Calculated properties

crystal & case & functional & remark & shortest C–Si bond length between adsorbate and surface [Å] & shortest C–Co bond length between adsorbate and surface [Å] \\
\hline
C(ads) on CoSi(100) with mixed Co–Si termination and 12.8 Si(ads) per nm² already present & 1.17 nm² surface supercell & rev-vdW-DF2 & the surface itself rearranges & 1.92 & 2.16 \\